r2SCAN meta-GGA run on amorphous phase of InGaZnO₄ (3 K/ps quench), O atom (bonded to 2 Ga and 1 Zn; 2.63 Å from the defect) at interstitial H (charge -1; as a hydroxyl; nearest metals Zn at 2.3 Å, Zn at 2.6 Å, Zn at 2.6 Å, In at 2.7 Å and Zn at 2.9 Å) (remark: such values missed their lab check; a learned potential made the glass; metals trap two of the electrons, and in HSE06 such forms are almost never as stable as charge +1; includes a lasting rearrangement of the glass) finished: ¹⁷O QCC (C_Q) = 5.06 MHz, electric field gradient asymmetry parameter = 0.71